Computed values

At the HSE06 level, a zinc substitutional adjacent to a selenium substitutional in Si-I (charge +1, spin 1/2, about Cs symmetry, nucleus: Se with 3 Si at 2.44 to 2.45 Å and 1 Zn at 2.62 Å, part of the defect, 3.99 Å from the atom with the most spin) (remark: probably depends on the cell's size; the isotropic part lacks core polarization; in a test radical the isotropic part was over 25% off the all-electron value) shows a ⁷⁷Se isotropic hyperfine constant a_iso of -14.8 MHz and an anisotropic ⁷⁷Se hyperfine coupling constant b (A∥ = a + 2b) of 2.89 MHz.